Relaxed structures from a DFT study of Mg on Si's site next to interstitial Li in SiO2 (P3221)

They can include metastable forms, forms that only their symmetry keeps from distorting, and reference structures, such as a clean host or a free molecule. Many lattices were held, and may come from another functional. Learned potentials proposed many of the starting structures, and made any amorphous part.

A supercell with the defect (1 Li, 1 Mg, 96 O and 47 Si atoms, charge +1), relaxed in HSE06:
145
Lattice="-12.2981 4.2602 0 -2.4596 -12.7805 0 7.3788 4.2602 10.8321" pbc="T T T"
Si -6.047 -10.478 0.072
Si -1.223 -1.967 0.083
Si -8.449 2.121 0.051
O -11.993 -6.495 0.219
Li -2.219 -12.379 0.338
O -2.263 -6.039 0.603
O -4.602 -10.224 0.722
O -7.126 -6 0.69
O -4.657 -1.812 0.659
O -12.061 2.653 0.729
O -9.692 -1.683 0.762
O -7.045 2.296 0.776
Mg -13.507 -5.214 0.884
O -9.489 -7.049 1.016
O -12.137 -2.659 1.026
O -4.676 -6.772 1.132
O -7.181 -2.462 1.081
O -9.615 1.838 1.126
O -2.199 -2.469 1.243
O -4.551 1.746 1.239
O -2.219 -10.968 1.514
Si -10.957 -6.823 1.573
Si -1.253 -6.551 1.727
Si -6.108 -6.546 1.823
Si -3.688 -2.297 1.845
Si -8.597 -2.246 1.806
Si -11.036 2.014 1.839
Si -5.994 1.893 1.921
Si -3.716 -10.725 1.985
O -11.546 -8.071 2.347
O -1.774 -8.001 2.356
O -6.628 -7.934 2.442
O -9.101 -3.671 2.371
O -4.198 -3.701 2.43
O 0.704 -3.651 2.374
O -11.03 -5.458 2.47
O -1.885 0.669 2.517
O -6.458 0.491 2.557
O -1.095 -5.487 2.911
O -6.024 -5.467 3.023
O -8.454 -1.173 2.999
O -3.635 -1.219 3.037
O 1.329 -1.178 3.045
O -3.743 -9.577 3.137
O -5.958 3.042 3.054
Si -10.088 -4.426 3.39
Si -0.131 -4.364 3.567
Si -5.122 -4.275 3.62
Si -9.988 4.228 3.615
Si -7.43 -8.618 3.664
Si -2.688 -8.498 3.678
Si -7.502 -0.052 3.662
Si -2.682 -0.096 3.684
O -11.043 -3.365 4.142
O -6.078 -3.133 4.235
O -8.416 1.158 4.211
O 1.5 1.204 4.23
O -3.491 -7.282 4.338
O -1.043 -3.285 4.322
O -8.288 -7.529 4.464
O -9.197 -5.158 4.51
O -3.619 0.928 4.487
O 0.888 -5.068 4.591
O -1.656 -9.126 4.742
O -1.589 -0.742 4.679
O -3.926 3.523 4.704
O -9.006 3.657 4.737
O -4.151 -4.801 4.795
O -6.659 -0.661 4.885
Si 1.3 -6.465 5.286
Si -8.522 -6.287 5.446
Si -6.092 -2.055 5.442
Si -1.082 -2.084 5.402
Si -8.448 2.285 5.369
Si 1.374 2.297 5.411
Si -3.629 -6.149 5.489
Si -3.553 2.179 5.496
O -9.534 -2.039 5.932
O -6.979 2.602 5.938
O -4.599 -1.847 6.006
O 0.381 -1.847 6.023
O -2.18 -5.901 6.132
O -2.071 2.364 6.087
O 2.804 2.605 6.085
O -7.159 -5.797 6.195
O 0.253 -6.844 6.452
O -7.049 -2.563 6.636
O -2.108 -2.476 6.58
O 2.869 -2.46 6.551
O 0.401 1.734 6.559
O -7.072 6.068 6.624
O -4.677 -6.556 6.656
O -4.568 1.894 6.706
Si -1.131 -6.505 7.2
Si -8.537 -2.259 7.191
Si 1.407 -2.283 7.195
Si -3.562 -2.17 7.184
Si -1.042 1.927 7.241
Si -6.083 2.127 7.197
Si -6.11 -6.267 7.345
Si 3.776 2.064 7.263
O -1.722 -7.856 7.842
O 0.955 -3.689 7.841
O -6.707 0.783 7.772
O -1.477 0.552 7.95
O 3.223 0.687 7.876
O 3.305 -7.856 7.975
O -4.017 -3.483 7.994
O -4.143 5.138 8.022
O 3.756 -5.27 8.195
O -3.547 -0.972 8.247
O 1.401 -1.138 8.333
O -6.057 3.302 8.309
O -0.927 -5.427 8.372
O -1.012 3.067 8.374
O -5.934 -5.137 8.548
O 3.883 3.153 8.457
Si -7.617 0.114 8.942
Si -0.014 -4.263 8.992
Si -2.559 0.024 9.018
Si 2.28 0.027 9.007
Si -0.111 4.226 9.016
Si 2.327 -8.461 9.092
Si -5.114 4.362 9.051
Si -4.75 -4.223 9.176
O -0.95 -3.063 9.525
O 3.654 -3.009 9.527
O 1.303 1.139 9.64
O -3.445 1.216 9.628
O 1.392 -7.328 9.729
O -1.114 5.234 9.764
O -6.06 5.459 9.761
O -3.723 -5.015 10.089
O -6.704 -0.416 10.086
O 0.892 3.658 10.139
O -1.811 -0.709 10.25
O 3.178 -0.55 10.217
O -4.244 3.645 10.208
O 0.803 -4.841 10.257
O 5.752 3.735 10.286
O -5.452 -3.206 10.365
Si -1.122 -2.065 10.768
Si 3.655 -1.988 10.765
Si 1.278 2.25 10.807
Si -3.682 2.267 10.815
